DFT results

| formula | space group | theory | remark | Pugh's ratio B/G | longitudinal sound velocity v_L [km/s] | shear wave velocity [km/s] | v_m [km/s] | Θ_D [K] | minimum lattice contribution to the thermal conductivity [W/(m K)] |
|---|---|---|---|---|---|---|---|---|---|
| CuRh₂O₄ | I4₁/amd, #141 | DFT (r2SCAN) | - | 3.68 | 5.74 | 2.56 | 2.89 | 388 | 1.2 |
| Ba₂Sr₃Al₉ | R-3m, #166 | DFT (r2SCAN) | metallic, and in good metals electrons carry most of the heat | 1.34 | 4.91 | 3.00 | 3.31 | 331 | 0.68 |
| Y₂ScAs₃ | P-3m1, #164 | DFT (r2SCAN) | metallic, and in good metals electrons carry most of the heat | 1.46 | 5.51 | 3.29 | 3.64 | 380 | 0.83 |
| ScCrPd₆ | P4/mmm, #123 | DFT (r2SCAN) | metallic, and in good metals electrons carry most of the heat | 2.80 | 4.88 | 2.40 | 2.69 | 323 | 0.87 |
| Ca₆In₅Bi | Cmmm, #65 | DFT (r2SCAN) | metallic, and in good metals electrons carry most of the heat | 1.73 | 3.65 | 2.08 | 2.31 | 225 | 0.46 |
| BaPd₅Si₂ | Immm, #71 | DFT (r2SCAN) | metallic, and in good metals electrons carry most of the heat | 2.38 | 4.22 | 2.19 | 2.45 | 278 | 0.69 |
| CsReCl₄ | Ama2, #40 | r2SCAN+rVV10 | - | 2.47 | 2.49 | 1.28 | 1.43 | 139 | 0.30 |
| La₃CuAg | Cmcm, #63 | DFT (r2SCAN) | metallic, and in good metals electrons carry most of the heat | 2.13 | 3.13 | 1.68 | 1.88 | 183 | 0.39 |